{"formula": "Ge5SiN8", "sg": "Pm", "case": "+2% biaxial strain in the (100) plane, other dimensions held", "xc": "DFT-PBEsol", "mean nearest-neighbour distance [angstrom]": 1.829, "minimum distance from N to its nearest neighbors [angstrom]": 1.756, "maximum first-shell N–neighbour separation r_max [angstrom]": 1.896}
{"formula": "ScBN₂", "sg": "C2/m, no. 12", "xc": "rev-vdW-DF2", "V/N [Å³/atom]": 9.2}